formula & space group & system & method & remark & result \\
\hline
Al4Ca & #139 & - & RPBE + defect scattering theory & not checked against measurements & residual resistivity per at.% of excess Al (dilute limit, with Ca vacancy as the compensating defect) 6.31 μΩ cm \\
AuAl2 & Fm-3m & - & PBEsol + defect scattering theory & not checked against measurements; spin-orbit coupling would change it & residual resistivity per at.% of excess Al (dilute limit, with Al on Au's site as the compensating defect) 2.25 μΩ cm \\
Os2Al3 & #139 & - & RPBE + defect scattering theory & not checked against measurements; spin-orbit coupling would change it & residual resistivity per at.% of excess Al (dilute limit, with Al on Os's site as the compensating defect) 53.7 μΩ cm \\
CuAl & #12 & cell with β = 125° & PBEsol + defect scattering theory & not checked against measurements; this defect holds the excess only below a site fraction of about 3e-03 at 400 °C & residual resistivity per at.% of excess Al (dilute limit, with Cu vacancy as the compensating defect, at the 4i Cu site whose nearest neighbor is Al at 2.49 Å) 5.32 μΩ cm \\